{"compound": "Co2Sc3Zn3", "space_group": "P31m", "method": "vdW-DF-cx", "density of states N(E) averaged over approximately EF ± 0.4 eV [states/eV per atom]": 0.796}
{"compound": "Pd5Si", "space_group": "Cmcm", "method": "TM", "density of states N(E) averaged over approximately EF ± 0.4 eV [states/eV per atom]": 0.702}
{"compound": "MoNTa (11-20) surface", "space_group": "R3m", "system": "4.4 Å film", "method": "MACE-MPA-0 (machine-learned potential)", "E_surf [J/m2]": 2.15}
{"compound": "TaCo2", "space_group": "Fd-3m", "system": "V substituting for Ta, 1 in 8", "method": "r²SCAN", "density of states N(E) averaged over approximately EF ± 0.4 eV [states/eV per atom]": 0.989, "spin polarisation near the Fermi level [%]": -1.00, "total magnetization of the cell [Bohr magnetons]": 25.18, "highest spin moment of any atom [Bohr magnetons]": 1.608}